We ran HSEsol on hexagonal ScHS in P6$_3$/mmc and found that its calculated lowest direct bandgap is 1.71 eV, its mass density is 3.55 g cm⁻³ and its decomposition energy (negative if stable) is 59 meV atom⁻¹.
When tetragonal Sr$_4$Fe$_4$O$_{11}$ in P4/mmm (element: Fe) is calculated with DFT-r2SCAN, the ⁵⁷Fe Δδ$_{IS}$ (max − min over sites) is 0.47 mm/s and the ⁵⁷Fe quadrupole splitting is 1.08 mm/s.